Task: estimate the r²SCAN ΔSCF on HSE06 geometries result for an O atom (bonded to 1 Si at 1.62 Å and 2 Hf at 2.19 to 2.23 Å; 2.3 Å from the defect's centre; at the interface) at an O vacancy (charge +1; spin moment 1 μB; 0.7 Å into the monoclinic HfO2 from the interface) in a stack of HfO$_{2}$ (monoclinic, (001) orientation) on SiO$_{2}$ (amorphous) (remark: atoms' shifts narrowly missed their lab check; one small model of the interface; the mean of any spin-split line).
Answer: O 1s XPS peak shift on the binding-energy scale, measured from the mean position inside the defect-free monoclinic-phase HfO$_{2}$ 1.47 eV

Task: estimate the HSE06 ΔSCF result for an O atom (bonded to 2 Si at 1.66 Å with an angle of 157°; 1.4 Å from the defect's centre; 0.3 Å into the Si0.75Ge0.25 from the Si0.75Ge0.25/SiO2 interface at the channel's upper face) at a Si vacancy (charge -2; 1.7 Å into the Si0.75Ge0.25 from the Si0.75Ge0.25/SiO2 interface at the channel's upper face) in a stack of HfO$_{2}$/SiO$_{2}$/strained-Si$_{0.75}$Ge$_{0.25}$(001) stack (Si in-plane lattice parameter) (remark: atoms' shifts narrowly missed their lab check; one small model of the interface; the alloy is an ordered stand-in; atoms move off their sites).
Answer: O 1s chemical shift relative to the same atom in the absence of the defect -0.88 eV

Q: What does HSE06 ΔSCF on r²SCAN+rVV10 geometries give for an O atom (bonded to H and C, and to La of the surface; donating an H bond to O) of intact adsorbed hexafluoroacetylacetone (enol) on hydroxylated (0001) slab of hexagonal La$_{2}$O$_{3}$ (OH coverage: 10.0 nm⁻²) (coverage 0.83 per nm²) (remark: its lab check passed, but had no case like this; one of several forms of this termination; the surface is metastable, as it has a lower form; the substrate's O line converged slowly; a bond of the surface opens; a little less sure, as it converged slowly)?
A: The O 1s chemical shift referenced to the substrate's own O 1s line is 4.24 eV.

Q: What does HSE06 ΔSCF on r²SCAN geometries give for an O atom (neighbours Ga at 1.83 Å (which has 4 O), Ga at 1.94 Å (5 O), Ga at 1.95 Å (4 O); 2.88 Å from the defect) at interstitial H (charge -1; as H on metal; nearest metals Ga at 1.6 Å, Zn at 2.5 Å, Zn at 3.0 Å, Zn at 3.1 Å and Zn at 3.2 Å) in amorphous Ga-Zn mixed oxide with a molar Ga-to-Zn ratio of 2:1 (remark: not checked against measurements; a learned potential made the glass; usually not the lowest form at this charge; without the cell's charged background, about 0.2 eV higher per unit of positive charge)?
A: The ΔE$_{B}$(O 1s) with respect to the pristine-film O average is -0.50 eV.